r2SCAN+rVV10 run on clean surface of InGaZnO4 in the amorphous phase, N atom (bonded to 2 C and Ta; one of 3 alike) of intact adsorbed Ta(NMe2)5, surface coverage 0.86 nm⁻² (remark: one small patch, and a learned potential made the glass; partly dissociated, with a bond stretched by over 18%; at best metastable, as a reacted form is lower; a bond of the surface opens) finished: shortest N–C bond length = 1.45 Å, largest bond length d(N–C) = 1.46 Å, N-Ta bond distance = 2.03 Å, height relative to the topmost heavy atom of the surface before adsorption = 1.9 Å
r2SCAN+rVV10 run on dimerized (100) surface of Si0.5Ge0.5 with (2×1) periodicity and one hydrogen atom adsorbed on each dimer atom, N atom (bonded to 3 C; one of 2 alike) of intact adsorbed 1,3-dimethylimidazol-2-ylidene, surface coverage 0.82 nm⁻² (remark: one random arrangement of the alloy; at best metastable, as a reacted form is lower; a bond of the surface opens) finished: shortest N–C bond length = 1.36 Å, largest bond length d(N–C) = 1.46 Å, height relative to the topmost heavy atom of the surface before adsorption = 2.5 Å
r2SCAN+rVV10 run on Ir(111) with one fcc-bound O atom per four top-layer Ir atoms (2×2 periodicity), N atom (in C5H4N; bonded to 2 C, and to Ir of the surface) of reacted pyridine (split into C5H4N (on Ir and O) and H (on Ir)), surface coverage 0.98 nm⁻² (remark: other products may be lower) finished: shortest N–C bond length = 1.36 Å, largest bond length d(N–C) = 1.37 Å, N–Ir bond length to the surface = 2.09 Å, height relative to the topmost heavy atom of the surface before adsorption = 0.9 Å
r2SCAN+rVV10 run on Ru(0001), with a full layer of H in fcc hollows, N atom (bonded to 2 C) of intact adsorbed 1,2,4-triazole, coverage 0.99 per nm² finished: shortest N–C bond length = 1.32 Å, largest bond length d(N–C) = 1.35 Å, height relative to the topmost heavy atom of the surface before adsorption = 4.7 Å
r2SCAN+rVV10 run on clean (001)-oriented C54 TiSi2 surface, N atom (bonded to 2 C, and to Si and Ti of the surface) of intact adsorbed pyridine, surface coverage 0.64 nm⁻² (remark: the thin slab distorts; the surface is metastable, as it has a lower form) finished: shortest N–C bond length = 1.40 Å, largest bond length d(N–C) = 1.49 Å, N–Si bond length to the surface = 1.95 Å, N–Ti bond length to the surface = 2.29 Å, height relative to the topmost heavy atom of the surface before adsorption = 1.5 Å
r2SCAN+rVV10 run on uncovered (110) face of tungsten, N atom (in C6H18N3Ti; bonded to 2 C and Ti) of the adsorbed product of the step Ti(NMe2)4 → Ti(NMe2)3* + NMe2*, surface coverage 0.88 nm⁻² (remark: the product may have lower forms) finished: shortest N–C bond length = 1.44 Å, largest bond length d(N–C) = 1.45 Å, N-Ti bond distance = 1.92 Å, height relative to the topmost heavy atom of the surface before adsorption = 3.7 Å
r2SCAN+rVV10 run on gaseous tris(diethylamido)aluminium (Al(NEt2)3), N atom (bonded to 2 C and Al; one of 3 alike), isolated molecule finished: shortest N–C bond length = 1.45 Å, largest bond length d(N–C) = 1.46 Å, N-Al bond distance = 1.79 Å
r2SCAN+rVV10 run on a-Al2O3 with OH coverage of 7.2 nm⁻², N atom (bonded to 2 C) of intact adsorbed 1,2,4-triazole, surface coverage 0.90 nm⁻² (remark: one small patch, and a learned potential made the glass; the surface is metastable, as it has a lower form) finished: shortest N–C bond length = 1.33 Å, largest bond length d(N–C) = 1.35 Å, height relative to the topmost heavy atom of the surface before adsorption = 2.1 Å